First-principles data

ordered LaAs0.5Sb0.5 (space group P4/mmm, no. 123); r²SCAN; a: 4.517 Å; cell parameter along the c axis: 6.393 Å; ρ: 6.041 g/cm^3; mean nearest-neighbour distance: 3.194 Å; mean interatomic distance between antimony and its 6 nearest neighbouring atoms: 3.195 Å
Ta2NbSi3C6 (space group P3m1, no. 156), C-site N (site 6 of 6), on 1 of 24 sublattice sites; r²SCAN; ΔE_sub: -1.2 eV
SrCaAuAl (space group Amm2), (010) surface, 8.7 Å film; BLYP; DOS near EF (about ±0.2 eV): 0.806 states/eV per atom
Cu2NiZnTe4 (space group I-42m, no. 121), Te-site Se, on 1 of 16 sublattice sites; MS0; DOS near EF (about ±0.4 eV): 0.665 states/eV per atom
Ba3In2WO9 (space group P-3m1, no. 164); HSE06; calculated largest energy gap near the Fermi level: 3.871 eV; calculated electronic gap between occupied and empty levels: 3.871 eV
Pt4Pd3 (space group Immm), neutral Pd vacancy (next to 2 Pd and 10 Pt), 35-atom cell; GGA-PBEsol; DOS near EF (about ±0.4 eV): 1.557 states/eV per atom
Na5InO4(010) (space group Pmmn, no. 59), t_film = 7.6 Å; GGA-PBEsol; electron affinity: 2.2 eV
Sr2PdCuAs2(11-20) (space group P-6m2, no. 187), t_film = 6.3 Å; HSEsol (remark: doubtful); E_vac − EF: 3.7 eV
MgZn5O6 (space group C2/m, no. 12); HSEsol; calculated largest energy gap near the Fermi level: 3.044 eV; calculated electronic gap between occupied and empty levels: 3.044 eV
Sc3Rh2Al (space group P4/mmm, no. 123); r²SCAN (remark: doubtful); DOS near EF (about ±0.2 eV): 0.408 states/eV per atom
CdCo2F6 (space group P-31m), (10-10) surface, 13.4 Å film; GGA-PBEsol; electron affinity: 5.0 eV
MnS2O6F2 (space group P-3, no. 147), nanosheet, 3L; mTASK; maximum local spin moment: 4.731 Bohr magnetons
LaIr2GeP (space group P4/nmm), neutral Ir vacancy (5-fold site), 30-atom cell; HSE06; DOS near EF (about ±0.4 eV): 0.349 states/eV per atom
HfTiPtS6 (space group P3m1, no. 156), neutral Pt interstitial, 36-atom supercell, referenced to the pure elements; rVV10; formation energy E_f: 0.7 eV
Hf2ZrSnS8 (space group Pm, no. 6), nanosheet, layer count 1; HSE06+D3(BJ); calculated energy gap: 1.8 eV
CrMn3Te8 (space group R-3m, no. 166), nanosheet, layer count 1; PBEsol+DMFT; largest long-lived d-shell local moment in the paramagnetic state: 3.245 Bohr magnetons; largest unscreened (instantaneous) d-shell local moment: 3.478 Bohr magnetons
rhombohedral Po(11-20), t_film = 11.9 Å; r²SCAN (remark: doubtful); DOS near EF (about ±0.2 eV): 0.497 states/eV per atom
CsAgO (space group I4/mmm); HSE06; E_form: -0.7 eV/atom
LaAsS(010) (space group Pnma, no. 62), t_film = 7.9 Å; r²SCAN; ionization potential (IP): 4.4 eV
Nb3Te4 (space group P63/m, no. 176); HSE12s; DOS near EF (about ±0.4 eV): 0.297 states/eV per atom
LaCr4Al8 (space group C2/m, no. 12), Al-site Pb (14-fold site), on 1 of 16 sublattice sites; LDA (remark: doubtful: it includes the strain energy of another functional's geometry); ΔE_sub: 1.1 eV
Rh7Ga (space group Fm-3m, no. 225), neutral B at an interstitial site, 32-atom supercell; r²SCAN (remark: doubtful: the average over energy may be far from the value at the Fermi level itself, and can even change the other way); DOS near EF (about ±0.4 eV): 0.950 states/eV per atom
La2AgCu3Al4 (space group P-4m2, no. 115); MS-B86bl; DOS near EF (about ±0.4 eV): 0.627 states/eV per atom
beta1-Cu3Al (space group Fm-3m), Ti substituting for Al, 1 in 8; PET-MAD-S 1.6 (machine-learned potential); ΔE_sub: 1.0 eV